DFT results

Compound & System & Functional & Remark & Minimum energy thermochemically required for the reaction at 0 K [eV] \\
\hline
gas-phase dissociative electron attachment e⁻ + Si(O)HMe → Si(O)H + CH3⁻ & - & r²SCAN-D4//ωB97X-D3(BJ) & not checked against measurements & 3.44 \\
gas-phase dissociative ionization e⁻ + TiCl4(SMe2) → TiCl3(SMe2) + Cl⁺ + 2 e⁻ & - & ωB97M-V//ωB97X-D3(BJ) & not checked against measurements & 15.99 \\
fragmentation of gaseous In(SiH$_{3}$)$_{2}$ into In(SiH$_{3}$) and SiH$_{3}$⁻ upon electron capture & - & ωB97M-V//ωB97X-D3(BJ) & not checked against measurements & -0.15 \\
the gas-phase dissociative ionization e⁻ + SeBr4 → SeBr3 + Br⁺ + 2 e⁻ & - & ωB97M-V//ωB97X-D3(BJ) & not checked against measurements & 12.80 \\
gas-phase DI process e⁻ + PtBr(CO) → 2e⁻ + PtBr⁺ + CO & - & r²SCAN-D4//ωB97X-D3(BJ) & not checked against measurements & 12.14 \\
appearance of F⁺ from gaseous SiHF$_{2}$ under electron impact (co-products: SiHF + 2 e⁻) & - & ωB97M-V//ωB97X-D3(BJ) & not checked against measurements & 22.47 \\
gas-phase dissociative electron attachment e⁻ + In(CH2SiMe3)Cl2 → In(CH2SiMe3)Cl + Cl⁻ & - & PBE0-D3(BJ)//ωB97X-D3(BJ) & not checked against measurements & 0.33 \\
gas-phase ion-pair formation e⁻ + ZrCpCl → ZrCp⁺ + Cl⁻ + e⁻ & - & CCSD(T)//ωB97X-D3(BJ) & not checked against measurements & 7.58 \\
SnCl(OH)$_{2}$⁻ formation through loss of neutral OH in DEA to gaseous SnCl(OH)$_{3}$ & - & PBE0-D3(BJ)//ωB97X-D3(BJ) & not checked against measurements & 0.21 \\
gas-phase dissociative electron attachment e⁻ + SiH2(SMe) → SiH(SMe)⁻ + H & - & r²SCAN-D4//ωB97X-D3(BJ) & not checked against measurements & 1.53 \\
the gas-phase dissociative ionization e⁻ + ZrF4(PH3) → ZrF3(PH3) + F⁺ + 2 e⁻ & - & ωB97M-V//ωB97X-D3(BJ) & not checked against measurements & 24.15 \\
gas-phase ion-pair formation e⁻ + SiF3(NMe2) → SiF3⁻ + NMe2⁺ + e⁻ & - & PBE0-D3(BJ)//ωB97X-D3(BJ) & not checked against measurements; a ground state's spin is unsure; the ion is taken intact, though it has a lower isomer & 10.71 \\
gas-phase dissociative ionization e⁻ + THF → C4H7O (SMILES [CH]1CCCO1) + H⁺ + 2 e⁻ & parent molecule: tetrahydrofuran & CCSD(T)//ωB97X-D3(BJ) & - & 17.56 \\
gas-phase dissociative electron attachment e⁻ + SiMe(NMe2)2 → SiMe(NMe2) + NMe2⁻ & - & PBE0-D3(BJ)//ωB97X-D3(BJ) & not checked against measurements & 1.88 \\
Br⁻ formation from gaseous GaBr$_{3}$ by electron-induced ion-pair dissociation, leaving GaBr$_{2}$⁺ & - & B2GP-PLYP-D3(BJ)//ωB97X-D3(BJ) & not checked against measurements & 8.03 \\
I atom elimination from TiClI upon gas-phase electron capture to leave the TiCl⁻ anion & - & B2GP-PLYP-D3(BJ)//ωB97X-D3(BJ) & not checked against measurements & 2.57 \\
gas-phase DI process e⁻ + Sb(CF$_{3}$)$_{2}$ → 2e⁻ + Sb(CF$_{3}$)⁺ + CF$_{3}$ & - & ωB97M-V//ωB97X-D3(BJ) & not checked against measurements & 11.22 \\
gas-phase dissociative ionization e⁻ + Hf(NH2)2(NMe2)2 → Hf(NH2)2(NMe2) + NMe2⁺ + 2 e⁻ & - & r²SCAN-D4//ωB97X-D3(BJ) & not checked against measurements; a ground state's spin is unsure; the ion is taken intact, though it has a lower isomer & 12.40 \\
the gas-phase dissociative ionization e⁻ + Cu(CO)2 → Cu(CO) + CO⁺ + 2 e⁻ & - & PBE0-D3(BJ)//ωB97X-D3(BJ) & not checked against measurements & 15.26 \\
dissociation of an isolated ZnCl(NSi$_{2}$H$_{6}$) molecule into Zn(NSi$_{2}$H$_{6}$) and Cl⁻ upon capture of a free electron & - & CCSD(T)//ωB97X-D3(BJ) & not checked against measurements & 1.06 \\
gas-phase dissociative ionization e⁻ + GeMe3Br → GeMe2Br⁺ + CH3 + 2 e⁻ & - & B2GP-PLYP-D3(BJ)//ωB97X-D3(BJ) & not checked against measurements & 10.17 \\
the gas-phase dissociative electron attachment e⁻ + TiCpCl → TiCl + Cp⁻ & - & B2GP-PLYP-D3(BJ)//ωB97X-D3(BJ) & not checked against measurements & 2.88 \\
gas-phase electron-impact dissociative ionization AlH + e⁻ → H⁺ + Al + 2e⁻ & - & ωB97M-V//ωB97X-D3(BJ) & not checked against measurements & 16.57 \\
appearance of Cl⁺ from gaseous TiFCl$_{3}$ under electron impact (co-products: TiFCl$_{2}$ + 2 e⁻) & - & ωB97M-V//ωB97X-D3(BJ) & not checked against measurements & 16.66 \\
the gas-phase dissociative ionization e⁻ + GaMe(NEt2) → Ga(NEt2)⁺ + CH3 + 2 e⁻ & - & PBE0-D3(BJ)//ωB97X-D3(BJ) & not checked against measurements & 8.22 \\
gas-phase dissociative ionization e⁻ + Sn(OH)(OiPr) → Sn(OH)⁺ + OiPr + 2 e⁻ & - & CCSD(T)//ωB97X-D3(BJ) & not checked against measurements & 10.43 \\
gas-phase dissociative ionization e⁻ + La(iPr-fmd)2 → La(iPr-fmd)⁺ (rearranged) + iPr-fmd + 2 e⁻ & iPr-fmd: N,N'-diisopropylformamidinato & B2GP-PLYP-D3(BJ)//ωB97X-D3(BJ) & not checked against measurements & 9.45 \\
the gas-phase dissociative ionization e⁻ + SbH2(OEt) → SbH2 + OEt⁺ (rearranged) + 2 e⁻ & - & r²SCAN-D4//ωB97X-D3(BJ) & not checked against measurements & 8.94 \\
gas-phase dissociative ionization e⁻ + Si(GeH3)(OMe)3 → Si(OMe)3 + GeH3⁺ + 2 e⁻ & - & r²SCAN-D4//ωB97X-D3(BJ) & not checked against measurements & 11.23 \\
gas-phase ion-pair formation e⁻ + Zr(OiPr)3 → Zr(OiPr)2⁺ + OiPr⁻ + e⁻ & - & ωB97M-V//ωB97X-D3(BJ) & not checked against measurements & 9.05 \\
gas-phase dissociative electron attachment e⁻ + c-C4F8O → C4F7O (SMILES F[C]1OC(F)(F)C(F)(F)C1(F)F) + F⁻ & parent molecule: octafluorotetrahydrofuran & ωB97M-V//ωB97X-D3(BJ) & not checked against measurements & 1.88 \\
gas-phase dissociative ionization e⁻ + SnH2(PMe3) → SnH2 + PMe3⁺ + 2 e⁻ & - & r²SCAN-D4//ωB97X-D3(BJ) & not checked against measurements & 8.84 \\